Computed values

W(110), with half a layer of O in threefold hollows (2×1), reaction MoF6 → MoF5* + F*, 1.13 nm² cell by r2SCAN+rVV10 => Bader atomic charge of the W atom taking part in the reaction, at the transition state 0.48 e, Bader atomic charge of the Mo atom taking part in the reaction, at the transition state 2.29 e, Bader atomic charge of the F atom taking part in the reaction, at the transition state -0.72 e